{"compound": "zinc-blende SiC", "system": "Be substituting for Si (Be_Si), total magnetic moment 2 μB for q = 0 and 1 μB for q = -1", "method": "DD-r2SCAN + one-dimensional multiphonon theory with HSE06 coupling", "remark": "the spin is unsure; the carrier changes its orbital on the way; from an extrapolated curve; near or past the s-wave limit, so it only shows fast capture; such values missed their lab check badly, and real capture can be far faster", "hole capture cross section by direct multiphonon emission at room temperature for the defect in charge state -1 [cm²]": 2.2e-13}